{"compound": "Rb3Zn2VF9", "space_group": "P-3m1", "method": "r2SCAN+U", "me* [m_e]": 0.50}
{"compound": "SiBr3", "space_group": "C2/m", "method": "r2SCAN+rVV10", "me* [m_e]": 1.00}
{"compound": "Ta6Bi6SrBa2O27", "space_group": "Immm", "method": "r²SCAN", "me* [m_e]": 0.48}
{"compound": "KAuSe2O8", "space_group": "C2/m", "method": "r²SCAN", "me* [m_e]": 1.90}
{"compound": "NpAg2Se3", "space_group": "P31m", "method": "r2SCAN+rVV10", "me* [m_e]": 39.00}
{"compound": "C12H16F6O6", "space_group": "P21212", "method": "r2SCAN+rVV10", "me* [m_e]": 6.00}
{"compound": "Fr3GeS3", "space_group": "C2/m", "method": "r2SCAN+rVV10", "me* [m_e]": 0.66}
{"compound": "C12H12N4O8P2Zn2", "space_group": "P21/c", "method": "r2SCAN+rVV10", "me* [m_e]": 10.00}
{"compound": "FePtSbO6", "space_group": "P-31c", "method": "r2SCAN+U", "me* [m_e]": 7.10}
{"compound": "Zn2BaF6", "space_group": "P-31m", "method": "r²SCAN", "me* [m_e]": 0.54}
{"compound": "SnYbI4", "space_group": "P2/m", "method": "r2SCAN+rVV10", "me* [m_e]": 0.60}
{"compound": "Na2TeO3", "space_group": "P21/c", "method": "r²SCAN", "me* [m_e]": 1.20}
{"compound": "Hf2N2S", "space_group": "P63/mmc", "method": "r²SCAN", "me* [m_e]": 0.45}
{"compound": "HgZnS2", "space_group": "Pmn21", "method": "r²SCAN", "me* [m_e]": 0.14}
{"compound": "PaTm3Cs3S8", "space_group": "R-3m", "method": "r2SCAN+rVV10", "me* [m_e]": 0.59}
{"compound": "Rb2Y2NpS6", "space_group": "C2/m", "method": "r2SCAN+rVV10", "me* [m_e]": 4.50}
{"compound": "MgZnSi2O6", "space_group": "C2/c", "method": "r²SCAN", "me* [m_e]": 0.48}
{"compound": "KHfO5As", "space_group": "C2/c", "method": "r²SCAN", "me* [m_e]": 0.54}
{"compound": "WCeBa2O6", "space_group": "P-1", "method": "r2SCAN+U", "me* [m_e]": 0.96}
{"compound": "U(C2O4)2·2H2O", "space_group": "C2/c", "method": "r2SCAN+rVV10", "me* [m_e]": 8.10}
{"compound": "Ta2O5", "space_group": "Pbam", "method": "r²SCAN", "me* [m_e]": 0.76}
{"compound": "BaSrCdSbP", "space_group": "Cmc21", "method": "r2SCAN+rVV10", "me* [m_e]": 0.24}
{"compound": "KBr4", "space_group": "P-1", "method": "r2SCAN+rVV10", "me* [m_e]": 0.79}
{"compound": "half-Heusler CoZrAs", "method": "r²SCAN", "me* [m_e]": 1.60}